DFT results

With AMSET (on HSE06's bands), we obtain for InSbSe (Pnma) (wavelength: 980, thickness: 1000, diameter: 20, bias: 1, gap: HSE06, bands: hse06) a μe in the photodiode of 571.6 cm2/V·s and a hole drift mobility in the photodiode of 80.6 cm2/V·s.
With DFT (r2SCAN), we obtain for BeGeN2(130) surface (#26) a surface energy σ of 2.27 J m-2.
With DFT (r2SCAN), we obtain for Ba3FGaHN3 (#2) a formation energy from the elements of -1.29 eV/atom.
Calculations on Zr2B2C (R-3m) with DFT (r2SCAN) yield an incompressibility of 233 GPa.